DFT results

Dy2GeO5 in C2/c
functional: r2SCAN+rVV10
energy of formation: -3.26 eV/atom

Cu2SiSe3 in Cc, no. 9
functional: DFT-r2SCAN
energy of formation: -0.36 eV/atom

Cs2GeS3 in C2/m, no. 12
functional: r2SCAN+rVV10
energy of formation: -1.16 eV/atom

beryllium zinc tin arsenide BeZnSn2As4 in I-4, no. 82
functional: DFT-r2SCAN
energy of formation: -0.25 eV/atom